According to WC, trigonal TiNi2P2 (P-3m1, no. 164) (remark: doubtful: the average over energy may be far from the value at the Fermi level itself, and can even change the other way) has a near-Fermi-level density of states (DOS, window half-width ≈ 0.2 eV) of 0.793 states/eV per atom. At the MS-B86bl level, Hf2Si3C4Ge (R3m) (at 6 GPa) shows a near-Fermi-level density of states (DOS, window half-width ≈ 0.2 eV) of 0.295 states/eV per atom. According to DFT-PBEsol, orthorhombic Nb2BC (Amm2, no. 38) has a near-Fermi-level density of states (DOS, window half-width ≈ 0.2 eV) of 0.382 states/eV per atom and an average electron speed at the Fermi level of 6.181 10⁵ m/s. According to HSE03, cubic ZrRhPdAl (F-43m, no. 216) has a near-Fermi-level density of states (DOS, window half-width ≈ 0.2 eV) of 0.568 states/eV per atom and an average electron speed at the Fermi level of 4.858 10⁵ m/s.